Calculated properties

Compound	Symmetry	System	Method	Result	experiment
thallium copper sulfide (TlCuS)	P4/nmm	2D sheet, 1-layer	rVV10	cleavage energy Ecl 0.51 J m⁻²	-
silicon dioxide	P1	-	LDA	calculated max. energy gap near EF 6.046 eV; calculated highest occupied to lowest unoccupied eigenvalue gap 6.046 eV	SiO2 (phase not stated): band gap 9.0 eV (indirect)
SSeTe2W2	P3m1	-	GW (G0W0@HSE06)	calculated max. energy gap near EF 0.992 eV; calculated highest occupied to lowest unoccupied eigenvalue gap 0.992 eV	-
cesium strontium manganese bromide (Cs2SrMnBr6)	P-3m1	(10-10) facet, 13.3 Å thick layer	HSE06	mean NN distance 2.947 Å; slab thickness d between the centres of the outermost atoms 11.32 Å; minimum interatomic distance 2.699 Å	-